formula; space group; system; functional; remark; result
NaCl-type dysprosium monosulfide; -; (110) facet, 7.8 Å thick film; PBEsol; not the ground state; largest spin moment on one atom 4.567 μB
FeTlK₂O₄; I4̄, No. 82; -; HSE06; not the ground state; largest spin moment on one atom 4.083 μB
MnLi₂TeO₆; C2, No. 5; (100) facet, 4.7 Å thick film; PBEsol; -; largest spin moment on one atom 2.212 μB
orthorhombic perovskite VScO₃; -; -; r2SCAN+rVV10; -; largest spin moment on one atom 1.583 μB
CuNaKRbF₆; F4̄3m, No. 216; -; r2SCAN; -; "largest spin moment on one atom 1.159 μB; energy of mixing from K2NaCuF6 and Rb2NaCuF6 in the Fm-3m structure 2.059 meV/atom"
CaNi2O5; Pmmn; (100) surface, 3.6 Å film; vdW-DF2; -; largest spin moment on one atom 0.584 μB
GdCsTe₄; P4/nbm, No. 125; (100) facet, 10.2 Å thick film; HISS; -; largest spin moment on one atom 7.102 μB
NiUBa₂O₆; Fm3̄m, No. 225; -; PBEsol; -; largest spin moment on one atom 1.460 μB
ReCsF₆; R3̄, No. 148; -; r2SCAN; -; largest spin moment on one atom 1.680 μB
Ti₂La₃N₆; -; (101) film, ca. 8 Å thick, in the ordered crystal's own setting, outermost Ti sites occupied by Cr; HSE06; -; largest spin moment on one atom 1.374 μB
FrMnBr3; P63/mmc; (10-10) surface, 6.6 Å film; r2SCAN; not the ground state; largest spin moment on one atom 4.595 μB
Mn₂SrSi₂; Fmmm, No. 69; -; optB86b-vdW; doubtful: the result may owe much to the strain of another method's geometry; largest spin moment on one atom 2.953 μB
Cu₃VO₆; Cmc2₁, No. 36; (110) facet, 13.2 Å thick film; HSEsol; -; largest spin moment on one atom 0.752 μB
tin disulfide (SnS₂); R3̄m, No. 166; calcium incorporated on the tin sublattice (site 2 of 2), 1 of 12 replaced; r2SCAN+D3(BJ); doubtful: the cell, or its vacuum, may be too small for this result; largest spin moment on one atom 0.489 μB
CrLaSe₃; Pnma, No. 62; (010) facet, 7.9 Å thick film; HSE06; -; largest spin moment on one atom 3.097 μB
elpasolite CrNaK₂F₆; -; -; LDA; -; largest spin moment on one atom 2.683 μB
CuPtF6; P-31c; neutral Pt interstitial, 48-atom cell; r2SCAN; -; largest spin moment on one atom 1.355 μB
MnMgRbCl₆; C2, No. 5; -; MS1; -; largest spin moment on one atom 3.778 μB
Zr3GeO8; I-42m; W substituting for Ge, 1 in 4; r2SCAN; doubtful; largest spin moment on one atom 0.984 μB
Cr5Ir; P4/mmm; -; PBEsol; doubtful; "largest spin moment on one atom 0.000 μB; spin polarisation near the Fermi level 1.95 %"
nickel metavanadate (NiV₂O₆); C2/c, No. 15; -; mBEEF; -; largest spin moment on one atom 1.675 μB
Al2O3; Pbcn; Mo substituting for Al, 12.5% Mo; HSE06; doubtful: differences from other cells or methods may come from unequal k-meshes, smearings or other settings; largest spin moment on one atom 1.862 μB
RhNiF₆; R3̄, No. 148; oxygen incorporated on the fluorine sublattice, O doping level: 16.7%; HSE06; -; largest spin moment on one atom 1.781 μB
BiTi₁₁Mg₆O₃₀; P1, No. 1; -; r2SCAN+D3(BJ); -; largest spin moment on one atom 0.154 μB